First-principles data

We ran r2SCAN on r2SCAN+rVV10 geometries on a freestanding ZrO₂ membrane with (111) faces and 6 cation layers, derived from the polar oIII polymorph (Pca2_1) (polar axis c, with 1 × (OH⁻ added on the positive face and H⁺ added on the negative face), doped with 1 La for Zr and 1 interstitial H per 46 Å² cell, dopants in the outermost cation layer at the polarization's negative face) (remark: not checked against measurements) and found that its ΔE_sol (host + hexagonal La₂O₃ + H₂O → doped host + monoclinic ZrO₂) is -1.687 eV per La.